First-principles data

Formula, Symmetry, Method, Elastic modulus C33 [GPa], Elastic modulus C44 [GPa], VRH Poisson's ratio, v_L (polycrystal) [km s⁻¹], Polycrystalline shear wave velocity [km s⁻¹], θ_D from the mean sound velocity [K]
Rb2ZnGeSe4, I-42m, BEEF-vdW, 69.56, 7.91, 0.256, 2.819, 1.615, 170.9
CaCuCN, P4/nmm, GGA-PBEsol, 300.1, 71.47, 0.277, 6.918, 3.845, 568.6